According to DFT-r2SCAN, vacancy-assisted iridium migration in OsAl in Pm-3m, No. 221 (substitutional on the Al site, paired with an Al vacancy, chemical potentials limited by the elemental phases or spontaneous vacancy formation, competing compounds neglected) (remark: this method missed its lab check; an upper bound; diffusion in real samples may be far faster) has a Q with thermal equilibrium vacancies (Os-rich limit) of 5.95 eV and a Q with thermal equilibrium vacancies (Al-rich limit) of 6.83 eV.